rock-salt magnesium selenide by DFT-HSE06 -> theoretical E_gap 2.66 eV; vs expt.: MgSe (zincblende, F-43m): band gap 4.0 eV